First-principles data

Compound; Symmetry; Case; Theory; Remark; Degree of spin polarisation around E_F [%]; Total spin moment m_s of the cell [μ_B]; Largest on-site spin moment [μ_B]
HfCo5; F-43m, cubic; neutral Hf vacancy (V_Hf), supercell of 24 atoms; HSE; doubtful: the run may have ended in a false, metastable or unconverged electronic or spin state; 7.83; 36.27; 2.268
PtCoO2 delafossite; -; Ni on the Co site (Ni_Co), 25% Ni doping; r2SCAN+rVV10; -; 48.06; 1.425; 1.321